Computed values

According to r2SCAN shifted to the HSE06 gap, Ba₂Ca(HPO₄)₂(H₂PO₄)₂ (space group P2₁/c) has a threshold energy for direct absorption of 1 per micrometer of 8.30 eV, a calculated absorption edge offset above Eg of 0.87 eV, a threshold energy for direct absorption of 10 per micrometer of 8.80 eV, a direct contribution to the absorption coefficient at 589 nm of 0.00 per μm and an ideal PCE at 0.5 μm absorber thickness (direct transitions only) of 0.0 %.
According to DFT-r2SCAN, barium platinum silver arsenide (Ba₂Pt₄AgAs₃) (space group P4̄m2) has a mean Bader charge on barium atoms of 1.33 e, a mean Bader charge on platinum atoms of -0.63 e, a mean Bader charge on silver atoms of 0.06 e and a mean Bader charge on arsenic atoms of -0.06 e.
At the DFT-HSE06 level, AlCl2F (space group Immm) shows a calculated minimum direct band gap of 6.94 eV and a calculated SOC-corrected band gap of 6.90 eV.
According to r2SCAN+rVV10, Ag₂HgGeTe₃Se (space group Cm) has a bulk modulus B0 of 38 GPa.
According to DFT-r2SCAN, BaAu2In (space group P63/mmc) has a σ_abs/V for a small spherical nanoparticle in water at λ = 400–700 nm of 31 μm²/μm³ and a σ_abs/V for a small spherical nanoparticle in water at λ = 700–1350 nm of 5.2 μm²/μm³.
According to DFT-r2SCAN, intermetallic ScPd₂Au₆ (space group C2/m) has a mean Bader charge on scandium atoms of 1.73 e, a mean Bader charge on palladium atoms of -0.15 e and a mean Bader charge on gold atoms of -0.24 e.
At the DFT-HSE06 level, tin phosphide (SnP₂) (space group Cmmm) shows a calculated SOC-corrected band gap of 0.00 eV.
At the DFT-r2SCAN level, intermetallic Mn₅Pd₆Sn (space group P2/m) shows a first-neighbor distance r(Mn–Pd) of 2.71 Å and a first-neighbor distance r(Pd–Sn) of 2.76 Å.
At the r2SCAN+U+rVV10 level, Tl2CrCl4 (space group I4/mmm) shows a magnetisation μ0M of 0.24 T and a spin polarization at EF of 100 %.
According to DFT-r2SCAN, lanthanum rhodium iridium boride (LaRhIr₂B) (space group P4/mmm) has a C11 of 364 GPa, a C12 of 132 GPa, a C13 of 124 GPa, a C33 of 313 GPa, a C44 of 51.7 GPa and a C66 of 71.9 GPa.
According to DFT-r2SCAN, intermetallic Zr₂Pd₄In₃ (space group P3̄m1) has a shear modulus G of 26.4 GPa, a Young's modulus E of 74.2 GPa, a Poisson's ratio of 0.40, a D_calc of 9.54 g cm⁻³, an inverse volume compressibility of 129 GPa and an AU of 4.9.
At the r2SCAN+rVV10 level, cesium lithium protactinium sulfide (CsLiPaS₃) (space group Cmcm) shows an electric field gradient (EFG) Vzz at cesium nuclei of 7.04 ×10²¹ V/m², a Cs-site field-gradient asymmetry parameter of 0.11, a Cs NQCC (absolute value) of 0.584 MHz, a frequency of the uppermost Cs NQR line of 0.125 MHz, an electric field gradient (EFG) Vzz at lithium nuclei of 0.058 ×10²¹ V/m² and a Li-site field-gradient asymmetry parameter of 0.83.